crystal & symmetry & method & imaginary part of the dielectric constant due to interband transitions at 3 eV & imaginary part of the dielectric constant due to interband transitions at 5 eV \\
\hline
Pt$_{6}$Sr$_{2}$GeAs & C2/m & r2SCAN & 13 & 4.8 \\